A neutral Se vacancy (site 1 of 3) in In2Ga2Se3Te (P3m1) (32-atom cell, from the pure elements) was studied in PET-OMat-S+D3(BJ) (machine-learned potential), where its defect formation enthalpy ΔHf equals 2.24 eV.